Calculated properties

## low quartz (O2Si), S on the O site next to B on the Si site, charge +2, C1 symmetry, atom: the defect's B, with 3 O as neighbours
r²SCAN results
largest wavenumber from the one-atom partial Hessian (rest of the lattice frozen): 1258 cm⁻¹
second-highest vibrational wavenumber from the single-atom partial Hessian (all other atoms frozen): 832 cm⁻¹
Einstein wavenumber along the softest principal axis (all other atoms fixed): 566 cm⁻¹

## diamond cubic Si [Fd-3m, cubic], Mn in an interstitial position next to substitutional B, charge +1, C3v symmetry, atom: the defect's B, with 4 Si and 1 Mn as neighbours
r²SCAN results
largest wavenumber from the one-atom partial Hessian (rest of the lattice frozen): 621 cm⁻¹
second-highest vibrational wavenumber from the single-atom partial Hessian (all other atoms frozen): 462 cm⁻¹
Einstein wavenumber along the softest principal axis (all other atoms fixed): 459 cm⁻¹

## m-HfO2, H in an interstitial position next to C on the O site, charge +3, at a 3-fold site of O, C1 symmetry, atom: the defect's H, with 1 C and 2 Hf as neighbours
r²SCAN results
largest wavenumber from the one-atom partial Hessian (rest of the lattice frozen): 3071 cm⁻¹
second-highest vibrational wavenumber from the single-atom partial Hessian (all other atoms frozen): 1244 cm⁻¹
Einstein wavenumber along the softest principal axis (all other atoms fixed): 1095 cm⁻¹

## β-N4Si3, C on the N site next to B on the Si site, charge +1, C1 symmetry, atom: the defect's C, with 1 N and 2 Si as neighbours
r²SCAN results
largest wavenumber from the one-atom partial Hessian (rest of the lattice frozen): 845 cm⁻¹
second-highest vibrational wavenumber from the single-atom partial Hessian (all other atoms frozen): 702 cm⁻¹
Einstein wavenumber along the softest principal axis (all other atoms fixed): 507 cm⁻¹

## 4H-SiC [P63mc], interstitial H next to interstitial O, 4H polytype, charge -1, Cs symmetry, atom: the defect's O, with 1 C and 1 Si as neighbours
r²SCAN results
remark: the structure may be metastable in r2SCAN
largest wavenumber from the one-atom partial Hessian (rest of the lattice frozen): 1031 cm⁻¹
second-highest vibrational wavenumber from the single-atom partial Hessian (all other atoms frozen): 464 cm⁻¹
Einstein wavenumber along the softest principal axis (all other atoms fixed): 167 cm⁻¹